compound, system, functional, remark, harmonic wave number of the lowest-energy mode in the band [cm^-1], maximum harmonic wavenumber among the band's modes [cm^-1]
"Si(100)-(2×1), with one NH2 and one H on each dimer, and every NH2 on the same side of the row", "band of the rock of NH2 bonded to Si (2 modes per cell) at the reacting site after the step N-H* + HfCl4 → N-HfCl3* + HCl, 1.2 nm² cell", r2SCAN+rVV10, the product may have lower forms, 824, 829